formula  case  theory  remark  result
solid W(C4H6)3 (C4H6 has SMILES C=CC=C)  molecular crystal, space group P63/m, 2 formula units per primitive cell, hypothetical packing copied from the Mo analogue, an ordered model of a disordered crystal  r2SCAN+rVV10//rev-vdW-DF2  the same calculation in rev-vdW-DF2 missed its lab check on differences between like compounds  ΔE_sub (static, no vibrations) 99.8 kJ mol⁻¹; enthalpy change on sublimation at 298 K 95.0 kJ mol⁻¹
sublimation In2(OtBu)6(s) → In2(OtBu)6(g)  molecular crystal, space group P-1, 1 formula unit per primitive cell, an ordered model of a disordered crystal  r2SCAN-D4//rev-vdW-DF2  the same calculation in rev-vdW-DF2 missed its lab check on differences between like compounds  ΔE_sub (static, no vibrations) 126.8 kJ mol⁻¹; enthalpy change on sublimation at 298 K 123.3 kJ mol⁻¹; D4 London dispersion contribution to the sublimation energy (no vibrations) 97.2 kJ mol⁻¹
HgI₂(s)  molecular crystal, space group Cmc21, 2 formula units per primitive cell  rev-vdW-DF2  this method missed its lab check on differences between like compounds; this functional's sublimation energies depend on the pseudopotentials  ΔE_sub (static, no vibrations) 87.0 kJ mol⁻¹; enthalpy change on sublimation at 298 K 83.3 kJ mol⁻¹; static sublimation energy without molecular relaxation 95.6 kJ mol⁻¹; conformational energy change from the in-crystal to the relaxed gas-phase geometry -8.6 kJ mol⁻¹
the sublimation 1/4 Zn4(C6H10NO2)4(Me)4(s) → ZnC7H13NO2(g) (C6H10NO2 has SMILES O=C([O-])N1CCCCC1)  molecular crystal, space group P42/n, 2 formula units per primitive cell  PBE0-D4//rev-vdW-DF2  the same calculation in rev-vdW-DF2 missed its lab check on differences between like compounds  ΔE_sub (static, no vibrations) 138.0 kJ mol⁻¹; molar enthalpy of sublimation at T = 298 K, taken as the electronic sublimation energy minus 2RT 133.0 kJ mol⁻¹
the sublimation In2(C6H14NO)2(Me)4(s) → In2(C6H14NO)2(Me)4(g) (C6H14NO has SMILES CNCC(C)(C)C[O-])  molecular crystal, space group P21/c, 2 formula units per primitive cell, hypothetical packing copied from the Al analogue  r2SCAN+rVV10//rev-vdW-DF2  the same calculation in rev-vdW-DF2 missed its lab check on differences between like compounds  ΔE_sub (static, no vibrations) 146.7 kJ mol⁻¹; molar enthalpy of sublimation at T = 298 K, taken as the electronic sublimation energy minus 2RT 141.7 kJ mol⁻¹
sublimation Li8(OtBu)8(s) → Li8(OtBu)8(g)  I4̄ molecular crystal with 1 formula unit in the primitive unit cell  rev-vdW-DF2  this method missed its lab check on differences between like compounds; the crystal's structure is less sure, from a coarse mesh; this functional's sublimation energies depend on the pseudopotentials  ΔE_sub (static, no vibrations) 176.2 kJ mol⁻¹; enthalpy change on sublimation at 298 K 173.4 kJ mol⁻¹; static sublimation energy without molecular relaxation 179.7 kJ mol⁻¹; conformational energy change from the in-crystal to the relaxed gas-phase geometry -3.5 kJ mol⁻¹
sublimation 1/2 Ag2(thd)2(PEt3)2(s) → AgC17H34O2P(g)  crystal of discrete molecules packed in P1̄, 2 f.u. in the primitive cell  PBE0-D4//rev-vdW-DF2  the same calculation in rev-vdW-DF2 missed its lab check on differences between like compounds  ΔE_sub (static, no vibrations) 133.9 kJ mol⁻¹; molar enthalpy of sublimation at T = 298 K, taken as the electronic sublimation energy minus 2RT 128.9 kJ mol⁻¹
sublimation 1/2 Al2(StBu)6(s) → AlC12H27S3(g)  molecular crystal, space group P-1, 1 formula unit per primitive cell, an ordered model of a disordered crystal  rev-vdW-DF2  this method missed its lab check on differences between like compounds; this functional's sublimation energies depend on the pseudopotentials  ΔE_sub (static, no vibrations) 172.6 kJ mol⁻¹; molar enthalpy of sublimation at T = 298 K, taken as the electronic sublimation energy minus 2RT 167.6 kJ mol⁻¹
solid C2H8OSi (SMILES COC[SiH3])  molecular crystal, space group Pna21, 8 formula units per primitive cell  PBE0-D4//rev-vdW-DF2  the same calculation in rev-vdW-DF2 missed its lab check on differences between like compounds  ΔE_sub (static, no vibrations) 44.9 kJ mol⁻¹; molar enthalpy of sublimation at T = 298 K, taken as the electronic sublimation energy minus 2RT 40.0 kJ mol⁻¹; D4 London dispersion contribution to the sublimation energy (no vibrations) 43.9 kJ mol⁻¹
solid Zr(C14H18Si2)(NEt2)2 (C14H18Si2 has SMILES C[Si]1(C)c2ccc[c-]2[Si](C)(C)c2ccc[c-]21)  crystal of discrete molecules packed in P21/c, 4 f.u. in the primitive cell  rev-vdW-DF2  this method missed its lab check on differences between like compounds; this functional's sublimation energies depend on the pseudopotentials  ΔE_sub (static, no vibrations) 147.4 kJ mol⁻¹; molar enthalpy of sublimation at T = 298 K, taken as the electronic sublimation energy minus 2RT 142.5 kJ mol⁻¹; static sublimation energy without molecular relaxation 154.7 kJ mol⁻¹; conformational energy change from the in-crystal to the relaxed gas-phase geometry -7.2 kJ mol⁻¹
solid Au(C9H18N2)(hmds) (C9H18N2 has SMILES CC(C)N1[C-]=[N+](C(C)C)CC1)  crystal of discrete molecules packed in C2/c, 2 f.u. in the primitive cell  rev-vdW-DF2  this method missed its lab check on differences between like compounds; this functional's sublimation energies depend on the pseudopotentials  ΔE_sub (static, no vibrations) 149.1 kJ mol⁻¹; molar enthalpy of sublimation at T = 298 K, taken as the electronic sublimation energy minus 2RT 144.2 kJ mol⁻¹; static sublimation energy without molecular relaxation 158.4 kJ mol⁻¹; conformational energy change from the in-crystal to the relaxed gas-phase geometry -9.3 kJ mol⁻¹
solid Zr(C12H20N)(C7H7) (C12H20N has SMILES CC(C)(C)c1ccc(C(C)(C)C)[n-]1, C7H7 has SMILES C1=CC=C[CH-]C=C1)  crystal of discrete molecules packed in P21/c, 4 f.u. in the primitive cell  rev-vdW-DF2  this method missed its lab check on differences between like compounds; this functional's sublimation energies depend on the pseudopotentials  ΔE_sub (static, no vibrations) 123.0 kJ mol⁻¹; molar enthalpy of sublimation at T = 298 K, taken as the electronic sublimation energy minus 2RT 118.0 kJ mol⁻¹; static sublimation energy without molecular relaxation 124.6 kJ mol⁻¹; conformational energy change from the in-crystal to the relaxed gas-phase geometry -1.6 kJ mol⁻¹
solid Ba(C11H21N2)2 (C11H21N2 has SMILES CC(=CC(C)=NC(C)C)[N-]C(C)C)  hypothetical molecular crystal isostructural with its strontium counterpart, space group C2/c, 2 formula units per primitive cell  PBE0-D4//rev-vdW-DF2  the same calculation in rev-vdW-DF2 missed its lab check on differences between like compounds  ΔE_sub (static, no vibrations) 124.2 kJ mol⁻¹; molar enthalpy of sublimation at T = 298 K, taken as the electronic sublimation energy minus 2RT 119.2 kJ mol⁻¹; D4 London dispersion contribution to the sublimation energy (no vibrations) 152.1 kJ mol⁻¹
the sublimation ZnCl2(s) → ZnCl2(g)  framework structure, space group P21/c, 12 formula units per primitive cell  r2SCAN-D4//rev-vdW-DF2  the same calculation in rev-vdW-DF2 missed its lab check on differences between like compounds  ΔE_sub (static, no vibrations) 148.1 kJ mol⁻¹; enthalpy change on sublimation at 298 K 144.6 kJ mol⁻¹; D4 London dispersion contribution to the sublimation energy (no vibrations) 21.6 kJ mol⁻¹
solid Hf(thd)3(NO3)  molecular crystal, SG P1̄, 2 f.u./primitive cell, disordered structure treated as ordered  r2SCAN-D4//rev-vdW-DF2  the same calculation in rev-vdW-DF2 missed its lab check on differences between like compounds  ΔE_sub (static, no vibrations) 148.9 kJ mol⁻¹; molar enthalpy of sublimation at T = 298 K, taken as the electronic sublimation energy minus 2RT 143.9 kJ mol⁻¹; D4 London dispersion contribution to the sublimation energy (no vibrations) 109.9 kJ mol⁻¹
sublimation Zn2(C9H18NS2)4(s) → Zn2(C9H18NS2)4(g) (C9H18NS2 has SMILES CCCCN(CCCC)C(=S)[S-])  molecular crystal, SG P21/c, 4 f.u./primitive cell, disordered structure treated as ordered  rev-vdW-DF2  this method missed its lab check on differences between like compounds; this functional's sublimation energies depend on the pseudopotentials  ΔE_sub (static, no vibrations) 323.1 kJ mol⁻¹; molar enthalpy of sublimation at T = 298 K, taken as the electronic sublimation energy minus 2RT 318.2 kJ mol⁻¹; static sublimation energy without molecular relaxation 355.1 kJ mol⁻¹; conformational energy change from the in-crystal to the relaxed gas-phase geometry -31.9 kJ mol⁻¹